DFT results

reaction Rh(EtCp)(CO)2* → Rh(CO)2* + (EtCp)* on Rh(111) precovered with 1.3 (EtCp) per nm², surface cell area 1.57 nm² / optB88-vdW//rev-vdW-DF2 (remark: the same calculation in rev-vdW-DF2 missed its lab check on clean surfaces' barriers; only an estimate, as no saddle converged; the clean surface's value is doubtful) / ΔΔE_TS (covered − clean, each vs. gas phase) 0.63 eV
interstitial B diffusion along the (011) twin boundary in C54-type TiSi2, axes ordered a < b < c / PBEsol (remark: not checked against measurements) / diffusion barrier along [100] 1.72 eV / diffusion barrier along [01-1] 1.46 eV / excess migration barrier over bulk for the easiest direction -0.29 eV / migration barrier in the easiest direction minus the bulk's, plus the segregation energy -0.40 eV
amorphous In-Ga-Zn oxide (In:Ga:Zn = 5:1:3), In atom (with a share of the trapped electrons; neighbours O at 2.08, 2.10, 2.14 and 2.25 Å; nearest metal In at 2.84 Å; 4.87 Å from the defect) at interstitial H (charge -1; as a hydroxyl; nearest metals In at 2.5 Å, In at 2.5 Å, Zn at 2.5 Å, In at 2.6 Å and In at 2.7 Å) / LAK on r²SCAN geometries (remark: such values missed their lab check, which had only other elements; a learned potential made the glass; it may ionize in a larger cell; metals trap two of the electrons, and in HSE06 such forms are almost never as stable as charge +1; includes a lasting rearrangement of the glass) / indium-115 quadrupolar coupling C_Q -96 MHz / electric-field-gradient (EFG) asymmetry η 0.71
Zn/O co-substituted wurtzite Al0.67Sc0.33N (8.33% of cation sites Zn, 8.33% of anion sites O), stress-free, one Al28Sc16Zn4N44O4 SQS, homogeneous ferroelectric reversal along the path through the layered-hexagonal nonpolar reference / HSE06 on r²SCAN+rVV10 geometries / calculated band-gap energy (at the transition state) 2.87 eV
otherwise clean GaP(110), reaction AsH3(g) + Cl* → AsH2* + HCl(g) (exchange with a surface group; the molecule's H atom bonds to the surface group's Cl atom, and the rest of the molecule stays on the surface) at a surface Ga atom, hydrogen attached to an adjacent phosphorus atom, in-plane cell area 1.25 nm² / HSE06-D3(BJ)//r²SCAN+rVV10 (remark: not checked against measurements; the barrier may be largely the molecule's release from another site) / Ea (from the adsorbed state) 1.42 eV / transition-state energy relative to the separated reactants 0.26 eV / Ea,rev (from adsorbed products) 0.04 eV / effective activation barrier E_eff (maximum height of any state above any preceding state, desorption included) 1.88 eV
product-side complex on the gas-phase ligand-exchange pathway from Rh(CH3)3F3 + Al(CH3)3 to Rh(CH3)4F2 + Al(CH3)2F, in the doublet electronic state / ωB97X-D3(BJ) / scissile Rh–F bond distance 2.17 Å / Mayer bond order (MBO) of the Rh–F bond cleaved during the reaction 0.28 / scissile Al–C bond distance 3.71 Å / Mayer bond order (MBO) of the Al–C bond cleaved during the reaction 0.00 / d(Rh–C) for the bond formed by the reaction 2.09 Å / MBO of the Rh–C bond that forms in the reaction 0.95
InP (indium phosphide) (F-43m), interstitial Cu at the In core of the perfect 60° dislocation, Burgers vector 1/2⟨110⟩, line along ⟨110⟩, glide plane (111), core structure: glide set, with a 5/7 ring and a single period, one defect per 16.7 Å of line / HSE06 on r²SCAN geometries (remark: not checked against measurements) / lowest-formation-energy charge state in the dislocation core, EF at midgap 1 e / thermodynamically stable defect charge state in bulk, midgap Fermi level 1 e
gas-phase ion-pair formation e⁻ + BMe3(thf) → BMe2(thf)⁺ + CH3⁻ + e⁻, thf: tetrahydrofuran / ωB97M-V//ωB97X-D3(BJ) (remark: not checked against measurements) / 0 K thermochemical threshold energy 7.98 eV